First-principles data

otherwise hydrogen-covered silicon (110) face, band of the Si-H stretch of SiH3 bonded to Si (3 modes per cell) at the reacting site after the step SiH4(g) → SiH3* + H* (at two bonded surface atoms (bare Si and bare Si)), 1.3 nm² per periodic cell by rev-vdW-DF2 (remark: not checked against measurements; the product may have lower forms) → infrared intensity (per cell, field normal to the surface) 28 km/mol
bare α-Al2O3(0001), band of the umbrella of CH3 bonded to N (2 modes per cell) at the reacting site after the step SiMe3(NMe2) → SiMe3* + NMe2*, 1.4 nm² cell by DFT-PBEsol (remark: not checked against measurements; the product may have lower forms; rough, from few k-points) → infrared intensity (per cell, summed over both in-plane directions) 22 km/mol
(101)-oriented alpha-cristobalite SiO2 with 4.9 Q3 Si-OH surface sites per nm², band of the antisymmetric C-H stretch of CH3 bonded to O (4 modes per cell) at the reacting site after the step O-H* + Si(nPr)(OMe)3 → O-Si(nPr)(OMe)2* + MeOH, 1.6 nm² per periodic cell by DFT-PBEsol (remark: not checked against measurements; the product may have lower forms) → infrared intensity (per cell, field normal to the surface) 8.6 km/mol
Ge(100)-(2×1) with 0.5 ML OH and 0.5 ML H (one of each on every dimer, OH all on one side of the row), band of the scissor of CH2 bonded to C and N (mixed with the antisymmetric deformation of CH3 bonded to C; antisymmetric deformation of CH3 bonded to N; 3 modes per cell) at the reacting site after the step O-H* + Hf(NEtMe)4 → O-Hf(NEtMe)3* + HNEtMe, 1.3 nm² per periodic cell by r2SCAN+rVV10 (remark: not checked against measurements; this method's intensities are noisy on Si and Ge, and weak ones by twofold or more; the product may have lower forms) → infrared intensity (per cell, field normal to the surface) 0.7 km/mol
β-Si3N4(0001) (NH2: 6.0 nm⁻², NH: 6.0 nm⁻²), band of the antisymmetric Si-N stretch of NH bonded to two Si (one mode per cell) at the reacting site after the step N-H* + SiMe3(NMe2) → N-SiMe2(NMe2)* + CH4, 1.5 nm² per periodic cell by DFT-PBEsol (remark: not checked against measurements; the product may have lower forms; rough, from few k-points) → infrared intensity (per cell, summed over both in-plane directions) 66 km/mol
H/4H-SiC(0001) (1 ML, Si on-top sites), band of the Si-H stretch of SiH bonded to three C (the lower in wavenumber of 2 such; 2 modes per cell) at the reacting site after the step Si-H* + HfCl4 → Si-HfCl3* + HCl, 1.0 nm² per periodic cell by DFT-PBEsol (remark: not checked against measurements; the product may have lower forms) → infrared intensity (per cell, field normal to the surface) 110 km/mol
clean Si0.25Ge0.75(001)-2×1, band of the Si-H stretch of SiH bonded to two Ge and Si (one mode per cell) at the reacting site after the step SiH2Cl2(g) → SiHCl2* + H* (at the two atoms of one dimer (bare Si and bare Si)), 2.5 nm² per periodic cell by DFT-PBEsol (remark: not checked against measurements; the product may have lower forms) → infrared intensity (per cell, field normal to the surface) 8.7 km/mol
clean Ru(0001), band of the rock of CH3 bonded to C (mixed with the C-C stretch of CH3 bonded to C; the lower in wavenumber of 2 such; one mode per cell) at the reacting site after the step EtSH → SEt* + H* (EtSH dissociates at a bond to H), 1.0 nm² per periodic cell by DFT-PBEsol (remark: not checked against measurements; the product may have lower forms) → infrared intensity (per cell, field normal to the surface) 5.7 km/mol